At the transition-state theory with Eckart tunneling on PW6B95-D3(BJ)//ωB97X-D3(BJ) (ωB97X-V for some structures) level, the vapor-phase ligand metathesis of ReCl5 with SiH2I2 giving ReCl4I and SiH2ClI (remark: not checked against measurements; strong spin-orbit coupling is left out) shows a decadic logarithm of the reaction rate constant in cm³ per molecule per second at 100 °C in the high-pressure limit of -21.2, a decadic logarithm of the reaction rate constant in cm³ per molecule per second at 200 °C in the high-pressure limit of -20.0, a decadic logarithm of the reaction rate constant in cm³ per molecule per second at 300 °C in the high-pressure limit of -19.1 and a decadic logarithm of the reaction rate constant in cm³ per molecule per second at 400 °C in the high-pressure limit of -18.5.
According to transition-state theory with Eckart tunneling on PBE0-D3(BJ)//ωB97X-D3(BJ), the gas-phase silylation Cu(dmap)2 + SiH2Cl2 → Cu(SiHCl2)(dmap) + Hdmap (Hdmap: 1-dimethylamino-2-propanol, dmap: 1-dimethylamino-2-propoxide) (remark: not checked against measurements) has a decadic logarithm of the reaction rate constant in cm³ per molecule per second at 100 °C in the high-pressure limit of -21.5, a decadic logarithm of the reaction rate constant in cm³ per molecule per second at 200 °C in the high-pressure limit of -20.3, a decadic logarithm of the reaction rate constant in cm³ per molecule per second at 300 °C in the high-pressure limit of -19.5 and a decadic logarithm of the reaction rate constant in cm³ per molecule per second at 400 °C in the high-pressure limit of -19.0.
At the transition-state theory with Eckart tunneling on ωB97M-V//ωB97X-D3(BJ) level, the gas-phase reaction SiCl(CH3)2(N(CH3)2) + HCl → SiCl2(CH3)(N(CH3)2) + CH4 (remark: this method missed its lab check on rates) shows a decadic logarithm of the reaction rate constant in cm³ per molecule per second at 100 °C in the high-pressure limit of -35.4, a decadic logarithm of the reaction rate constant in cm³ per molecule per second at 200 °C in the high-pressure limit of -30.8, a decadic logarithm of the reaction rate constant in cm³ per molecule per second at 300 °C in the high-pressure limit of -27.7 and a decadic logarithm of the reaction rate constant in cm³ per molecule per second at 400 °C in the high-pressure limit of -25.5.
At the transition-state theory with Eckart tunneling on CCSD(T)//ωB97X-D3(BJ) level, the gas-phase protolysis Rh(CH2CHCH2)(CO)2 + HBr → RhBr(CO)2 + CH3CHCH2 (remark: the same calculation in ωB97M-V missed its lab check on rates; its basis overbinds saddles with such heavy atoms, so the barrier is probably too low) shows a decadic logarithm of the reaction rate constant in cm³ per molecule per second at 100 °C in the high-pressure limit of -19.5, a decadic logarithm of the reaction rate constant in cm³ per molecule per second at 200 °C in the high-pressure limit of -18.3, a decadic logarithm of the reaction rate constant in cm³ per molecule per second at 300 °C in the high-pressure limit of -17.5 and a decadic logarithm of the reaction rate constant in cm³ per molecule per second at 400 °C in the high-pressure limit of -16.8.
According to transition-state theory with Eckart tunneling on r2SCAN-D4//ωB97X-D3(BJ), the gas-phase proton-transfer reaction Ta(CH3O)3(NH2)2 + NH3 → Ta(CH3O)2(NH2)3 + CH3OH (remark: the same calculation in ωB97M-V missed its lab check on rates) has a decadic logarithm of the reaction rate constant in cm³ per molecule per second at 100 °C in the high-pressure limit of -18.8, a decadic logarithm of the reaction rate constant in cm³ per molecule per second at 200 °C in the high-pressure limit of -17.6, a decadic logarithm of the reaction rate constant in cm³ per molecule per second at 300 °C in the high-pressure limit of -16.8 and a decadic logarithm of the reaction rate constant in cm³ per molecule per second at 400 °C in the high-pressure limit of -16.2.
According to transition-state theory with Eckart tunneling on ωB97M-V//ωB97X-D3(BJ), the gas-phase protolysis RuHF4 + H2 → RuH2F3 + HF (remark: this method missed its lab check on rates; a lower saddle may exist; one step's saddle wasn't found in DFT; needs a change of spin, so may be far slower) has a log₁₀(k_∞/cm³ molecule⁻¹ s⁻¹) at 100 °C for the quartet pathway of -30.3, a log₁₀(k_∞/cm³ molecule⁻¹ s⁻¹) at 200 °C for the quartet pathway of -27.2, a log₁₀(k_∞/cm³ molecule⁻¹ s⁻¹) at 300 °C for the quartet pathway of -24.8 and a log₁₀(k_∞/cm³ molecule⁻¹ s⁻¹) at 400 °C for the quartet pathway of -22.9.
At the transition-state theory with Eckart tunneling on PW6B95-D3(BJ)//ωB97X-D3(BJ) level, the gas-phase abstraction Sc(MeCp)3 + CH3 → Sc(cyclo[C(CH2)CHCHCHCH])(MeCp)2 + CH4 (remark: not checked against measurements) shows a decadic logarithm of the reaction rate constant in cm³ per molecule per second at 100 °C in the high-pressure limit of -16.5, a decadic logarithm of the reaction rate constant in cm³ per molecule per second at 200 °C in the high-pressure limit of -15.9, a decadic logarithm of the reaction rate constant in cm³ per molecule per second at 300 °C in the high-pressure limit of -15.5 and a decadic logarithm of the reaction rate constant in cm³ per molecule per second at 400 °C in the high-pressure limit of -15.1.
According to transition-state theory with Eckart tunneling on PBE0-D3(BJ)//ωB97X-D3(BJ), the bimolecular gas-phase abstraction step O + SiH3N(CH3)2 → SiH3N(CH2)(CH3) + OH has a decadic logarithm of the reaction rate constant in cm³ per molecule per second at 100 °C in the high-pressure limit of -9.3, a decadic logarithm of the reaction rate constant in cm³ per molecule per second at 200 °C in the high-pressure limit of -9.6, a decadic logarithm of the reaction rate constant in cm³ per molecule per second at 300 °C in the high-pressure limit of -9.9 and a decadic logarithm of the reaction rate constant in cm³ per molecule per second at 400 °C in the high-pressure limit of -10.1.
At the transition-state theory with Eckart tunneling on PBE0-D3(BJ)//ωB97X-D3(BJ) level, the gas-phase protolysis Ir(cod)Cp + N2H4 → Ir(NH2NH)(cod) + CpH (cod: 1,5-cyclooctadiene) (remark: the same calculation in ωB97M-V missed its lab check on rates) shows a decadic logarithm of the reaction rate constant in cm³ per molecule per second at 100 °C in the high-pressure limit of -31.9, a decadic logarithm of the reaction rate constant in cm³ per molecule per second at 200 °C in the high-pressure limit of -28.3, a decadic logarithm of the reaction rate constant in cm³ per molecule per second at 300 °C in the high-pressure limit of -25.9 and a decadic logarithm of the reaction rate constant in cm³ per molecule per second at 400 °C in the high-pressure limit of -24.2.
According to transition-state theory with Eckart tunneling on r2SCAN-D4//ωB97X-D3(BJ), the gas-phase conversion of HfF4 to Hf(SiCl3)F3 via silylation by SiHCl3 with release of HF (remark: not checked against measurements) has a decadic logarithm of the reaction rate constant in cm³ per molecule per second at 100 °C in the high-pressure limit of -40.6, a decadic logarithm of the reaction rate constant in cm³ per molecule per second at 200 °C in the high-pressure limit of -34.8, a decadic logarithm of the reaction rate constant in cm³ per molecule per second at 300 °C in the high-pressure limit of -31.1 and a decadic logarithm of the reaction rate constant in cm³ per molecule per second at 400 °C in the high-pressure limit of -28.6.
According to transition-state theory with Eckart tunneling on PBE0-D3(BJ)//ωB97X-D3(BJ), the vapor-phase ligand metathesis of ReF6 with AlH3 giving ReHF5 and AlH2F (remark: not checked against measurements; overstated, as the saddle lies below the reactants; strong spin-orbit coupling is left out) has a decadic logarithm of the reaction rate constant in cm³ per molecule per second at 100 °C in the high-pressure limit of -13.1, a decadic logarithm of the reaction rate constant in cm³ per molecule per second at 200 °C in the high-pressure limit of -13.1, a decadic logarithm of the reaction rate constant in cm³ per molecule per second at 300 °C in the high-pressure limit of -13.1 and a decadic logarithm of the reaction rate constant in cm³ per molecule per second at 400 °C in the high-pressure limit of -13.1.
According to transition-state theory with Eckart tunneling on PBE0-D3(BJ)//ωB97X-D3(BJ), the vapor-phase protolysis MoO2I2 + CH3CH(CH3)OH -> MoO2(CH3CH(CH3)O)I + HI (remark: the same calculation in ωB97M-V missed its lab check on rates) has a decadic logarithm of the reaction rate constant in cm³ per molecule per second at 100 °C in the high-pressure limit of -19.4, a decadic logarithm of the reaction rate constant in cm³ per molecule per second at 200 °C in the high-pressure limit of -18.7, a decadic logarithm of the reaction rate constant in cm³ per molecule per second at 300 °C in the high-pressure limit of -18.1 and a decadic logarithm of the reaction rate constant in cm³ per molecule per second at 400 °C in the high-pressure limit of -17.7.